[GGA-PBEsol] Hf2PtS3Se3, neutral missing sulfur atom (site 2 of 3) in a sheet, periodic cell with 27 atoms: EA = 5.39 eV
[LDA] tetragonal Cr2LaP2 (I4/mmm), (101) face, 7.1-Å-thick slab (remark: doubtful: it includes the strain energy of another functional's geometry): surface formation energy = 1.79 J m⁻²
[GGA-PBEsol] orthorhombic CrO3Y, (001) face, 5.2-Å-thick slab (remark: not the ground state): EA = 3.50 eV
[LDA] monoclinic AgBS2 (P21), (001) face, 14.2-Å-thick slab: EA = 4.49 eV
[r2SCAN+D3(BJ)-ATM] monoclinic Ge2N8Si3Zr (Cc), neutral silicon-on-germanium antisite defect (site 2 of 2), 28-atom supercell, elemental reference states: energy of formation = -2.64 eV
[GGA-PBEsol] rhombohedral Co2CuSc4 (R-3m), (10-11) face, 11.2-Å-thick slab: surface formation energy = 1.69 J m⁻²
[HISS] tetragonal Bi4Sc5Se (I4/mmm), (001) face, 14.6-Å-thick slab (remark: doubtful): work function = 3.84 eV
[HSE06] cubic AlIrMgRh (F-43m): density of electronic states g(E) within roughly 0.2 eV on either side of the Fermi level = 0.209 states/eV per atom, mean magnitude of the group velocity on the Fermi surface = 11.54 10⁵ m/s
[GGA-PBEsol] tetragonal Al4Cu2Ni (I4/mmm), neutral nickel-on-aluminum antisite defect, periodic cell with 28 atoms: density of electronic states g(E) within roughly 0.4 eV on either side of the Fermi level = 0.328 states/eV per atom
[r²SCAN] pseudobrookite-type O5Sc2Ti, (001) face, 5.0-Å-thick slab: E_vac − E_VBM = 5.16 eV
[HSE12] MnCu4In (P63mc), (10-10) surface, 12.7 Å film (remark: doubtful: the result may have an error that comes from the set-up or the analysis): maximum local spin moment = 4.545 μB
[r²SCAN] rhombohedral AlGdH6 (R-3m): average volume per atom = 8.6 Å3/atom
[DD-r2SCANH] monoclinic Cd2S3Se3Zn4 (Pm), antimony at the selenium position (site 2 of 3), 1 in every 6 substituted (remark: doubtful: the run may have ended in a false, metastable or unconverged electronic or spin state): calculated widest DOS gap near the Fermi level E_F = 0.848 eV, net spin magnetic moment per cell = 0.000 μB, maximum local spin moment = 0.000 μB
[GGA-PBEsol] rhombohedral ordered Sn1.5Ge0.5SiN4 (R3m), carbon at the nitrogen position (next to 2 Si and 2 Sn), 1 in every 16 substituted: substitutional energy = 3.07 eV
[r²SCAN] tetragonal MoPdTa2 (P4/mmm): density of electronic states g(E) within roughly 0.2 eV on either side of the Fermi level = 0.790 states/eV per atom, mean magnitude of the group velocity on the Fermi surface = 4.373 10⁵ m/s
[r2SCAN+D3(BJ)] epsilon-InSe, cadmium at the indium position (site 2 of 2), 1 in every 16 substituted: unit cell dimension a = 4.046 angstrom, unit-cell parameter c = 16.53 angstrom, average of the 4 shortest interatomic distances from the doping site = 2.668 angstrom, atomic volume change ΔΩ/Ω_0 = -0.908 %